Computed values

orthorhombic CI3F (Pnma, orthorhombic) (external pressure of 4.5 GPa) was studied in r2SCAN+rVV10, where its directional harmonic mean hole mass ⟨1/m_h*⟩⁻¹ equals 0.779 m₀.
monoclinic ZrGa2F8 (C2/m, monoclinic) (in the TiGa2F8 lattice) was studied in DFT-r2SCAN, where its directional harmonic mean hole mass ⟨1/m_h*⟩⁻¹ equals 2.070 m₀.
Within rSCAN, trigonal CsRbCdFeH6 (P3m1, trigonal) (remark: doubtful) is found to have a directional harmonic mean hole mass ⟨1/m_h*⟩⁻¹ of 7.371 m₀.
Within DFT-r2SCAN, monoclinic Cd2TaN3 (C2/m, monoclinic) (+2.4% [100] uniaxial strain, lateral dimensions fixed) (remark: doubtful) is found to have a directional harmonic mean hole mass ⟨1/m_h*⟩⁻¹ of 0.622 m₀.